Calculated properties

formula & space group & case & functional & result \\
\hline
monoclinic Al7Ga5 & C2/m & neutral Ga vacancy (next to 8 Al and 4 Ga), 36-atom supercell & SCAN+rVV10 & D(E) averaged from about 0.4 eV below to about 0.4 eV above EF 0.393 states/eV per atom \\
Cu2CdGeSe4 & Pmn21 & - & HSE06 hybrid DFT & atomic volume 23 Å3/atom \\